DFT results

MgPt(BO3)2 in #148 by r²SCAN -> V/N 9 Å3/atom
Li2YReO6 in #146 by r²SCAN -> ΔHf -2.5 eV/atom
scheelite-type BaWO4, temperature: 600 by Boltzmann equation in PET-MAD (on a structure that the potential relaxed and DFT didn't) -> Λ50 at 600 K (phonon BTE, MLIP) 7.9 nm
Pd8Pt11Zn5 in P4/mmm by r²SCAN -> V/N 15 Å3/atom
LuCoC2 in #129 by r²SCAN -> V/N 11 Å3/atom
K2Pd(OH)6 in #148 by an optimally tuned hybrid with spin-orbit coupling -> calculated bandgap energy 5.0 eV
RbNaZn2P2 in #51 by HSE -> calculated bandgap energy 1.4 eV
PbHg2F6 in I4/mmm by PBEsol, harmonic -> softest optical mode frequency at q = 0 in GGA-PBEsol (negative if unstable) 19 cm⁻¹, highest zone-centre vibrational frequency in PBEsol neglecting LO–TO splitting 350 cm⁻¹, lowest cell-doubling zone-boundary phonon frequency from PBEsol (imaginary frequencies given as negative) -61 cm⁻¹, most negative phonon frequency (PBEsol, 0 if no imaginary modes) -61 cm⁻¹, ω_max (PBEsol phonons) 351 cm⁻¹
zinc-blende AlP by r2SCAN, of the electrons alone -> index of refraction (n) 2.707, birefringence Δn 0.000 [experiment: refractive index = 3 (zincblende, 298 K)]
LaCoGe in #129 by GGA-PBEsol -> ΔHf -0.6 eV/atom
MgSnGeTe3 in #156 by r2SCAN+rVV10 (remark: without LO-TO splitting) -> highest optical phonon frequency at Γ 210 cm⁻¹
Pd2PtTl3 in #65 by r²SCAN -> ρ(300 K) 18 μΩ cm
KPd2Si2 in #139 by PBEsol, quasi-harmonic to first order -> average linear thermal expansion coefficient at 300 K (PBEsol) 18.9 ppm/K, thermodynamic Gruneisen parameter γth from PBEsol at T = 300 K 1.80, αV BT (300 K, PBEsol) 3.80 MPa/K
K3HS in R-3c by r²SCAN -> calculated bandgap energy 3.9 eV
AuTeSe in P2/c by r2SCAN+rVV10 -> net magnetization 0.0 μB/atom
Ba4Ti3O10 in #42 by r²SCAN -> electronic part of the relative permittivity (εel) 4.99, minimum optical phonon frequency at q = 0 64 cm⁻¹, ω_max(Γ) with LO–TO splitting 676 cm⁻¹, average polar-mode frequency ⟨ω⟩ 198 cm⁻¹